Simulation summary

ωB97M-V//ωB97X-D3(BJ) gives the gas-phase dissociation As(SH)3⁺ → As(SH)2 + SH⁺ (remark: not checked against measurements) a dissociation energy at 0 K of 4.06 eV.
ωB97M-V//ωB97X-D3(BJ) predicts that the gas-phase dissociation SiMe(SH)⁻ → SiMe + SH⁻ (remark: not checked against measurements) has a dissociation energy at 0 K of 2.04 eV.
ωB97M-V//ωB97X-D3(BJ) gives the gas-phase dissociation Si(OMe)3(OAc)⁻ → Si(OMe)3 + OAc⁻ (remark: not checked against measurements; the ion is at best metastable) a dissociation energy at 0 K of 1.88 eV.
ωB97M-V//ωB97X-D3(BJ) gives the gas-phase dissociation NiH(acac)⁺ → Ni(acac) + H⁺ (acac: acetylacetonato) (remark: not checked against measurements) a dissociation energy at 0 K of 7.45 eV.
ωB97M-V//ωB97X-D3(BJ) gives the gas-phase dissociation SbEt2⁺ → SbEt + C2H5⁺ (remark: not checked against measurements) a dissociation energy at 0 K of 2.89 eV.
ωB97M-V//ωB97X-D3(BJ) gives the reaction BCl2(OH)⁺(g) → BCl(OH)⁺(g) + Cl(g) (remark: not checked against measurements) a dissociation energy at 0 K of 0.93 eV.
ωB97M-V//ωB97X-D3(BJ) predicts that the gas-phase dissociation InMe(PH3)⁺ → InMe + PH3⁺ (remark: not checked against measurements) has a dissociation energy at 0 K of 3.11 eV.
ωB97M-V//ωB97X-D3(BJ) gives the gas-phase dissociation V(NMe2)4⁻ → V(NMe2)3 + NMe2⁻ (remark: not checked against measurements) a dissociation energy at 0 K of 3.14 eV.
ωB97M-V//ωB97X-D3(BJ) gives the gas-phase dissociation c-C4H3F5⁺ → C4H2F5⁺ (SMILES FC1[CH]C(F)(F)C1(F)F) (rearranged) + H (parent molecule: 1,1,2,2,3-pentafluorocyclobutane) (remark: not checked against measurements) a dissociation energy at 0 K of 1.98 eV.
ωB97M-V//ωB97X-D3(BJ) predicts that the gas-phase dissociation Zn(NiPr2)⁺ → Zn + NiPr2⁺ (rearranged) (remark: not checked against measurements; a ground state's spin is unsure; the ion is at best metastable) has a dissociation energy at 0 K of -1.43 eV.
ωB97M-V//ωB97X-D3(BJ) gives gas-phase fragmentation of the RhBr(CO)3⁻ anion to RhBr(CO)2⁻ and neutral CO (remark: not checked against measurements) a dissociation energy at 0 K of 0.60 eV.
ωB97M-V//ωB97X-D3(BJ) gives the gas-phase dissociation Mo(acac)2⁺ → Mo(acac) + acac⁺ (rearranged) (acac: acetylacetonato) (remark: not checked against measurements; a ground state's spin is unsure) a dissociation energy at 0 K of 7.84 eV.
ωB97M-V//ωB97X-D3(BJ) predicts that the gas-phase dissociation AuMe(C2H4)⁺ → Au(C2H4) + CH3⁺ (remark: not checked against measurements) has a dissociation energy at 0 K of 4.55 eV.
ωB97M-V//ωB97X-D3(BJ) gives the gas-phase dissociation Sn(NEtMe)2⁺ → Sn(NEtMe) + NEtMe⁺ (rearranged) (remark: not checked against measurements) a dissociation energy at 0 K of 0.74 eV.
ωB97M-V//ωB97X-D3(BJ) predicts that the dissociation of CrO2F⁻ into CrO2 and F⁻ in the gas phase (remark: not checked against measurements; the double hybrid and the other functionals disagree) has a dissociation energy at 0 K of 4.74 eV.
ωB97M-V//ωB97X-D3(BJ) predicts that the reaction Te(CF3)Cl⁺(g) → Te(CF3)⁺(g) + Cl(g) (remark: not checked against measurements) has a dissociation energy at 0 K of 2.73 eV.
ωB97M-V//ωB97X-D3(BJ) predicts that the gas-phase dissociation NClBr2⁻ → NBr2⁻ (as loosely held pieces) + Cl (remark: not checked against measurements) has a dissociation energy at 0 K of 1.79 eV.
ωB97M-V//ωB97X-D3(BJ) predicts that the reaction SiHF3⁺(g) → SiF3⁺(g) + H(g) (remark: not checked against measurements) has a dissociation energy at 0 K of 0.40 eV.
ωB97M-V//ωB97X-D3(BJ) gives FeBr2⁺ → Br⁺ + FeBr in the gas phase (remark: not checked against measurements; a ground state's spin is unsure) a dissociation energy at 0 K of 5.80 eV.
ωB97M-V//ωB97X-D3(BJ) predicts that gas-phase fragmentation of the CH2NH2⁻ anion to NH2⁻ and neutral CH2 (parent molecule: aminomethyl radical) (remark: not checked against measurements; the ion is at best metastable) has a dissociation energy at 0 K of 3.18 eV.
ωB97M-V//ωB97X-D3(BJ) predicts that the reaction IrO(OH)⁺(g) → Ir(OH)⁺(g) + O(g) (remark: not checked against measurements; unsure, as CCSD(T) disagrees) has a dissociation energy at 0 K of 4.59 eV.
ωB97M-V//ωB97X-D3(BJ) gives the gas-phase reaction LuH3⁻ → LuH2⁻ + H (remark: not checked against measurements) a dissociation energy at 0 K of 2.90 eV.
ωB97M-V//ωB97X-D3(BJ) predicts that the gas-phase dissociation Rh(Me-amd)(CO)⁺ → Rh(CO)⁺ + Me-amd (Me-amd: N,N'-dimethylacetamidinato) (remark: not checked against measurements) has a dissociation energy at 0 K of 3.87 eV.
ωB97M-V//ωB97X-D3(BJ) gives the gas-phase dissociation MoO(OEt)⁻ → Mo(OEt) + O⁻ (remark: not checked against measurements; unsure, as CCSD(T) disagrees) a dissociation energy at 0 K of 6.19 eV.
ωB97M-V//ωB97X-D3(BJ) predicts that the gas-phase dissociation IrOF⁻ → IrO⁻ + F (remark: not checked against measurements) has a dissociation energy at 0 K of 5.73 eV.
ωB97M-V//ωB97X-D3(BJ) predicts that BH2(PH3)⁺ → H⁺ + BH(PH3) in the gas phase (remark: not checked against measurements) has a dissociation energy at 0 K of 11.04 eV.
ωB97M-V//ωB97X-D3(BJ) gives CF3SO3H⁺ → CF3⁺ + SO2(OH) (gas phase) (parent molecule: trifluoromethanesulfonic acid) (remark: not checked against measurements) a dissociation energy at 0 K of 0.40 eV.
ωB97M-V//ωB97X-D3(BJ) predicts that the gas-phase reaction SbOF3⁻ → SbOF2⁻ + F (remark: not checked against measurements) has a dissociation energy at 0 K of 2.66 eV.
ωB97M-V//ωB97X-D3(BJ) predicts that the gas-phase dissociation Y(tBu)Cl2⁻ → YCl2 + tBu⁻ (remark: not checked against measurements) has a dissociation energy at 0 K of 3.70 eV.
ωB97M-V//ωB97X-D3(BJ) predicts that SiHBr2I⁺ → H⁺ + SiBr2I in the gas phase (remark: not checked against measurements) has a dissociation energy at 0 K of 7.47 eV.
ωB97M-V//ωB97X-D3(BJ) gives the gas-phase dissociation YOCl⁻ → YCl⁻ + O (remark: not checked against measurements) a dissociation energy at 0 K of 7.26 eV.
ωB97M-V//ωB97X-D3(BJ) predicts that the gas-phase dissociation GaEt⁺ → Ga⁺ + C2H5 (remark: not checked against measurements) has a dissociation energy at 0 K of 0.93 eV.